Zr + Bi system (two neutral atoms in free space), lowest electronic state found, relative to the separated-atom limit / scalar-relativistic r2SCAN (remark: not checked against measurements) / interaction energy (0.35 Å apart): 11119.5 eV / interaction energy (0.4 Å apart): 7657.0 eV / interaction energy (0.45 Å apart): 5363.8 eV / interaction energy (0.5 Å apart): 3849.5 eV / interaction energy (0.6 Å apart): 2134.2 eV / interaction energy (0.7 Å apart): 1257.2 eV
K + Re system (two neutral atoms in free space), lowest electronic state found, relative to the separated-atom limit / scalar-relativistic PBE0 (remark: not checked against measurements; lacks spin-orbit coupling, which matters here) / interaction energy (1 Å apart): 142.9 eV / interaction energy (1.1 Å apart): 91.75 eV / interaction energy (1.2 Å apart): 60.23 eV / interaction energy (1.3 Å apart): 40.17 eV / interaction energy (1.4 Å apart): 26.83 eV / interaction energy (1.5 Å apart): 17.83 eV
pair of neutral Al atoms in vacuum, lowest electronic state found, relative to the separated-atom limit / scalar-relativistic CCSD(T) (remark: not checked against measurements) / interaction energy (1.4 Å apart): 12.78 eV / interaction energy (1.5 Å apart): 8.905 eV / interaction energy (1.6 Å apart): 5.918 eV / interaction energy (1.8 Å apart): 1.975 eV / interaction energy (2 Å apart): -0.080 eV / interaction energy (2.2 Å apart): -1.003 eV
Te + Cs system (two neutral atoms in free space), lowest electronic state found, relative to the separated-atom limit / scalar-relativistic Hartree-Fock (remark: not checked against measurements) / interaction energy (2.4 Å apart): 2.472 eV / interaction energy (2.6 Å apart): 0.584 eV / interaction energy (2.8 Å apart): -0.461 eV
an isolated pair of neutral Na and Te atoms, lowest electronic state found, relative to the separate atoms / scalar-relativistic PBE0 (remark: not checked against measurements) / interaction energy (0.25 Å apart): 6285.8 eV / interaction energy (0.3 Å apart): 4171.4 eV / interaction energy (0.35 Å apart): 2911.7 eV / interaction energy (0.45 Å apart): 1494.3 eV / interaction energy (0.5 Å apart): 1100.6 eV / interaction energy (0.6 Å apart): 637.2 eV
P + Y system (two neutral atoms in free space), lowest electronic state found, relative to the separated-atom limit / scalar-relativistic CCSD(T) (remark: not checked against measurements) / interaction energy (0.25 Å apart): 6623.3 eV / interaction energy (0.3 Å apart): 4317.0 eV / interaction energy (0.35 Å apart): 2976.9 eV / interaction energy (0.4 Å apart): 2149.5 eV / interaction energy (0.45 Å apart): 1580.9 eV / interaction energy (0.5 Å apart): 1156.6 eV
O + Cu system (two neutral atoms in free space), lowest electronic state found, relative to the separated-atom limit / scalar-relativistic CCSD(T) (remark: not checked against measurements; less sure, as one determinant describes the pair poorly) / interaction energy (1.5 Å apart): -1.505 eV
B + P system (two neutral atoms in free space), lowest electronic state found, relative to the separated-atom limit / scalar-relativistic CCSD(T) (remark: not checked against measurements) / interaction energy (0.8 Å apart): 53.90 eV / interaction energy (0.9 Å apart): 35.05 eV / interaction energy (1 Å apart): 21.60 eV / interaction energy (1.1 Å apart): 12.06 eV / interaction energy (1.2 Å apart): 5.641 eV / interaction energy (1.3 Å apart): 1.554 eV